DFT results

With HSE06 on r²SCAN geometries, we obtain for a Zn atom (bonded to 4 O at 1.94 to 2.07 Å) in non-crystalline InGaZnO4 (pristine structure from quench run 5) (remark: such values missed their lab check; a learned potential made the glass) a ⁶⁷Zn NMR quadrupolar coupling parameter C_Q of 19.5 MHz.